Calculated properties

r²SCAN gives a Ga atom (bonded to 4 O at 1.84 to 1.87 Å) (the lower in coupling of 2 such) in amorphous InGaZnO4 of low density (5.53 g/cm³) (defect-free, quenched sample 4) (remark: such values missed their lab check; a learned potential made the glass) a C_Q (e²qQ/h) of ⁷¹Ga of -11.6 MHz and a ηQ of 0.47.